Computed values

## tetragonal LiSr₂AsO (P4/mmm)
WC results
formation energy: -1.83 eV per atom

## PbSiO4 (P2/c)
WC results
remark: doubtful: it includes the strain energy of another functional's geometry
formation energy: -1.68 eV per atom

## rhombohedral BaPdAg₂ (R3̄m)
r2SCAN meta-GGA results
formation energy: -0.27 eV per atom

## monoclinic LaHgHfAs₃ (P2₁/m)
optB88-vdW results
formation energy: -0.84 eV per atom

## tetragonal WPtGe (P4/nmm)
HSE06 hybrid DFT results
remark: doubtful: it includes the strain energy of another functional's geometry
formation energy: -0.02 eV per atom

## monoclinic ordered Ga₀.₅Al₀.₅N (P2/m)
r2SCAN meta-GGA results
formation energy: -0.79 eV per atom

## orthorhombic ordered Cd₀.₅Hg₀.₅Te (Pmm2)
DFT-LDA results
remark: doubtful: it includes the strain energy of another functional's geometry
formation energy: -0.23 eV per atom

## tetragonal KGaTe₂ (I4/mcm)
PET-OMAD-S (machine-learned potential) results
formation energy: -0.67 eV per atom